Calculated properties

* HCOOH coadsorbed with acac on Rh(111) (acac preadsorbed at 1.3 nm⁻²), 1.57 nm² cell, acac: acetylacetonate: rev-vdW-DF2 nearest surface Rh distance from adsorbate O 2.27 Å, max. O-C bond length (adsorbate) 1.29 Å, intra-adsorbate C–H bond length 1.11 Å, intra-adsorbate O–H bond length 1.08 Å